DFT results

r2SCAN+rVV10 gives AgHg2InSe4 [I-42m] (element: In) an electric field gradient Vzz at the In site of 0.03 10²¹ V/m², a ηQ(In) of 0.00, a CQ(¹¹⁵In) of 0.6 MHz and a highest pure quadrupole resonance frequency of indium-115 of 0.1 MHz.